DFT results

V5Si (#65), (100) slab, 6.1 Å film | DFT (PBEsol) | surface energy 2.74 J/m2
CaMgBi (#139), (100) slab, 9.0 Å film | r2SCAN meta-GGA | surface energy 0.76 J/m2
La5Se4S (#139), (100) slab, 4.2 Å film | r2SCAN meta-GGA | surface energy 0.99 J/m2
Ti2CrZn (#123), (110) slab, 8.7 Å film | vdW-DF2 (remark: doubtful: it includes the strain energy of another functional's geometry) | surface energy 1.94 J/m2
PtPd5Ag4 (#123), (110) slab, 5.9 Å film | MACE-MPA-0 (machine-learned potential) | surface energy 1.23 J/m2
ScInAl2N4 (#12), (010) slab, 4.6 Å film | HISS (remark: doubtful: it includes the strain energy of another functional's geometry) | surface energy 3.07 J/m2
Ba3Mg2 (#123), (101) slab, 4.2 Å film | DFT (PBEsol) | surface energy 0.52 J/m2
RhPt3Sb8 (#148), (0001) slab, 7.4 Å film | SOGGA | surface energy 1.20 J/m2
HfNi6Ge6 (#191), (10-11) slab, 7.6 Å film | HSE06 hybrid DFT (remark: doubtful: it includes the strain energy of another functional's geometry) | surface energy 1.39 J/m2
AgCu2Al (#99), (110) slab, 4.3 Å film | DFT-LDA (remark: doubtful: it includes the strain energy of another functional's geometry) | surface energy 1.42 J/m2
Y4ScAs5 (#87), (001) slab, 8.5 Å film | r²SCAN+SOC (remark: doubtful: it includes the strain energy of another functional's geometry) | surface energy 0.73 J/m2
Ag4ZnIn2 (C2/m), (001) surface, 14.6 Å film | DFT (PBEsol) | surface energy 0.70 J/m2